Computed values

Formula  Symmetry  Method  Remark  ΔE_f [eV/atom]
tetragonal CuGaCl4 (copper gallium chloride)  I-4  BEEF-vdW  -  -1.0
orthorhombic intermetallic AlCoRuNi  Pmmm  RPA@PBEsol  doubtful: it includes the strain energy of another functional's geometry  -0.2